Ni2In-type rubidium sulfide / r²SCAN / formation enthalpy: -1.2 eV atom⁻¹; vs experiment: Rb2S (Fm-3m): formation enthalpy -348.3 kJ/mol (298 K)
tetragonal BiFeO$_4$ (I4$_1$md) / r2SCAN+U / formation enthalpy: -1.3 eV atom⁻¹
CaYRh4 (F-43m) / r²SCAN / formation enthalpy: -0.6 eV atom⁻¹
PbNdO (P4/nmm) / r2SCAN+rVV10 / formation enthalpy: -2.3 eV atom⁻¹
orthorhombic niobium monoboride (Fmmm), without spin polarization / r²SCAN / formation enthalpy: -0.7 eV atom⁻¹
rhombohedral Li$_2$MnTeO$_6$ (R3) / r2SCAN+U / formation enthalpy: -1.8 eV atom⁻¹
O3-potassium chromium disulfide / r2SCAN+rVV10 / formation enthalpy: -1.3 eV atom⁻¹
cubic Ti$_3$ZnO (Pm$\bar{3}$m) / r²SCAN / formation enthalpy: -1.2 eV atom⁻¹